Simulation summary

When ordered Mg$_{0.75}$Zn$_{0.25}$O (I-42m, #121) is calculated with PBEsol on HSE06 bands + spin-orbit coupling, the isotropic average of the electron mobility at room temperature is 173.8 cm² V⁻¹ s⁻¹, the electron mobility perpendicular to the c axis at room temperature is 174.4 cm² V⁻¹ s⁻¹ and the μ$_{e}$ along c at room temperature is 172.5 cm² V⁻¹ s⁻¹.